With r2SCAN, we obtain for Fe3Al2Si4 (space group Cmcm) a resistivity times mean free path along worst axis of 213 ×10⁻¹⁶ Ω m².
Calculations on Ag7InF12 (space group R-3) with r2SCAN yield a resistivity times mean free path along worst axis of 111 ×10⁻¹⁶ Ω m² and a spin polarisation of current of -100 %.
Calculations on Mg6Ag10Ga (space group P-31m) with r2SCAN yield a resistivity times mean free path along worst axis of 12.2 ×10⁻¹⁶ Ω m².
With r2SCAN, we obtain for Ag6F5 (space group C2/m) a resistivity times mean free path along worst axis of 76.2 ×10⁻¹⁶ Ω m².